Calculated properties

NbTi3P2 (niobium titanium phosphide) (I4mm) by r2SCAN meta-GGA (remark: doubtful: the average over energy may be far from the value at the Fermi level itself, and can even change the other way) → electronic density of states near the Fermi level (within about 0.2 eV) 0.570 states/eV per atom